DFT results

| Compound | Symmetry | Case | Method | Remark | Result |
|---|---|---|---|---|---|
| ordered In0.25Al0.75P | P-43m | point defect C_Al, alloy with an ordered atomic arrangement | r²SCAN with HSE06 band edges | this method missed its lab check on levels | zero-phonon line for hole capture in charge state 0 1.48 eV; reorganization energy for hole capture by the q = 0 defect 0.74 eV; avg. phonon energy (h⁺ capture at q = 0) 19 meV; lower bound on the Huang–Rhys factor S for hole capture in charge state 0 39.6; classical NMP hole-capture barrier (initial charge state 0) 0.18 eV; spectral width of the emission at T = 300 K (h⁺ capture, initial q = 0) 0.47 eV |
| ordered GeSe0.75S0.25 | P-1 | point defect W_Ge, ordered alloy, host site 2i (neighbors: 1 × S, 2 × Se, ⟨d⟩ = 2.53 Å) | DD-RSH-CAM | - | zero-phonon line for hole capture in charge state 0 0.74 eV; reorganization energy for hole capture by the q = 0 defect 0.28 eV; avg. phonon energy (h⁺ capture at q = 0) 24 meV; lower bound on the Huang–Rhys factor S for hole capture in charge state 0 11.7; classical NMP hole-capture barrier (initial charge state 0) 0.19 eV; Eem (radiative h⁺ capture, initial charge 0) 0.46 eV |